Calculated properties

Crystal; Symmetry; Case; Functional; Result
rhombohedral CuCrSe2; #160; -; r²SCAN+rVV10; "G 37 GPa; Young's modulus E 97 GPa"
monoclinic TaW2GeSi5; #5; -; DFT (r2SCAN); "G 159 GPa; Young's modulus E 383 GPa"
rhombohedral YInO2; #160; -; TASK; calculated TASK band gap indirectness (E_dir − E_g) 0.35 eV
orthorhombic V2SiO4; #51; -; r²SCAN+U; bulk modulus K 163 GPa
orthorhombic La16As2O16Te3Se2; #71; gap: HSE06, wavelength: 193, period: 100, width: 27, height: 150; r²SCAN+rVV10 with the gap of HSE06, with independent particles; "index of refraction of the film at 193 nm 2.19; 193 nm k value of the film 1.17"
cubic PtInSb; #216; -; r²SCAN+rVV10; bulk modulus K 112 GPa
tetragonal ordered Cd0.5Zn0.5As2; #76; -; r²SCAN+rVV10; "D_calc 5.30 g cm⁻³; energy relative to competing phases 25 meV atom⁻¹; E_coh 2.68 eV per atom"
monoclinic ordered RuTe1.5Se0.5; #4; -; hybrid DFT (HSE06); volume 20.7 Å³/atom
tetragonal CuCd2InSe4; #121; -; r²SCAN+rVV10; "G 18 GPa; Young's modulus E 49 GPa"
rhombohedral GaGeTe; #166; temperature: 300, grain: 50; Boltzmann equation in PET-MAD, on a structure that the potential relaxed and DFT didn't; "average κ_L at 300 K (MLIP, BTE) 16.03 W/mK; lattice thermal conductivity (LTC) along the highest-LTC direction, MLFF-based BTE, 300 K 22.80 W/mK; lattice thermal conductivity along the least conductive direction at 300 K (BTE, machine-learned potential) 2.49 W/mK; highest-to-lowest directional ratio of lattice thermal conductivity κ_l at 300 K obtained by solving the BTE with a machine learning potential (MLP) 9.14; mean lattice contribution to the thermal conductivity at 300 K with all elements monoisotopic (Boltzmann equation, machine-learnt potential) 17.02 W/mK; mean frequency-normalised phonon linewidth at 300 K from MLIP-based Boltzmann transport 0.55 %"
tetragonal Sr2TaO4; #139; -; DFT (r2SCAN); "smallest principal plasma frequency ħω_p 0.58 eV; plasma frequency anisotropy ω_p,mid/ω_p,max along the principal axes 1; solar absorptivity of a planar surface 65 %; daylight transmittance at a film thickness of 10 nm 94 %; −Re(ε)/Im(ε) at a wavelength of 633 nm 0.00; optical reflectivity at a wavelength of 633 nm 23 %"
orthorhombic BaRe2O8; #70; -; DFT (r2SCAN); E_f -2.21 eV per atom